Within r2SCAN+rVV10, a free-standing (001) film of 6 cation layers cut from polar orthorhombic (Pca21) ZrO2 (polar axis c, with 2 × (O added as a peroxide) on each face per 27 Å² cell, faces named by its polarization as cut) (remark: not checked against measurements; the film left that phase as it relaxed, and what it became depends on the search) is found to have an average bond length of 3-fold coordinated O at the positive polar surface of 2.07 Å, an average Bader charge on O atoms bonded to 3 cations at the positively polarized surface of -1.30 e, an average bond length of 4-fold coordinated O at the positive polar surface of 2.24 Å, an average Bader charge on O atoms bonded to 4 cations at the positively polarized surface of -1.37 e, a mean bond length of peroxide O bound to 1 cation (at the polarization's positive face) of 2.02 Å and a mean Bader charge of peroxide O bound to 1 cation (at the polarization's positive face) of -0.51 e. Within r2SCAN+rVV10, a free-standing (110) film of 8 cation layers cut from polar orthorhombic (Pca21) HfO2 (polar axis c, with 1 H2O taken up on each face per 36 Å² cell) (remark: not checked against measurements) is found to have an average surface M–O_3c bond length of 2.09 Å, an avg. Bader charge of surface O (CN = 3) of -1.30 e, an average bond length of surface OH bonded to 1 metal atom of 2.00 Å, an average Bader charge per surface OH with 1 cation neighbor of -0.68 e, a mean cation–OH bond distance for 2-fold coordinated OH at the surface of 2.18 Å and a mean QTAIM charge of surface OH with 2 nearest-neighbour cations of -0.69 e. Within r2SCAN+rVV10, a freestanding (111)-oriented monoclinic Hf0.5Zr0.5O2 (P21/c) thin film with a thickness of 2 cation layers (Hf and Zr in alternate planes, with 4 × (O replaced by 2 F) on each face per 49 Å² cell) (remark: not checked against measurements; it may have no barrier to the lower form; only metastable) is found to have an avg. O bond length (O CN = 3, higher-E_vac side) of 2.08 Å, a mean QTAIM charge of O coordinated by 3 cations at the surface with the higher vacuum level of -1.29 e, an avg. O bond length (O CN = 4, higher-E_vac side) of 2.22 Å and a mean QTAIM charge of O coordinated by 4 cations at the surface with the higher vacuum level of -1.34 e. Within r2SCAN+rVV10, a freestanding (111)-oriented cubic fluorite CeO2 (Fm-3m) film 5 cation layers thick (with 1 H2O taken up on each face per 51 Å² cell) (remark: not checked against measurements) is found to have an average surface M–O_3c bond length of 2.35 Å, an avg. Bader charge of surface O (CN = 3) of -1.19 e, an average surface M–O_4c bond length of 2.35 Å, an avg. Bader charge of surface O (CN = 4) of -1.18 e, an average bond length of surface H2O bonded to 1 metal atom of 2.60 Å and an average Bader charge per surface H2O with 1 cation neighbor of 0.01 e. a freestanding anatase (I41/amd) TiO2 (100) slab with 8 cation layers (2×1 cell, with 4 × (O replaced by NH) on each face per 72 Å² cell) was studied in r2SCAN+rVV10 (remark: not checked against measurements), where its average surface M–O_3c bond length equals 1.99 Å and its avg. Bader charge of surface O (CN = 3) equals -1.25 e. Within r2SCAN+rVV10, a free-standing (100) film of 6 cation layers cut from θ (C2/m) Al2O3 (indexed on a 11.8 × 2.9 × 5.6 Å cell, at +2% biaxial strain, bare) (remark: not checked against measurements) is found to have an average surface M–O_3c bond length of 1.90 Å and an avg. Bader charge of surface O (CN = 3) of -1.66 e. Within r2SCAN+rVV10, an unsupported w-ZnO(0001) film (P6_3mc, 6 cation layers) (2×2 cell, with 2 × (F⁻ added on the positive face and H⁺ added on the negative face) per 36 Å² cell) (remark: not checked against measurements) is found to have a mean M–(μ_3-O) bond distance on the face with negative bound charge of 1.89 Å, an avg. O Bader charge (bound to 3 cations, negative polar face) of -1.25 e, an average bond length of OH coordinated to 3 cations on the negatively polarized surface of 2.05 Å and an average Bader charge qB of OH bridging 3 cations on the negatively polarised face of -0.65 e.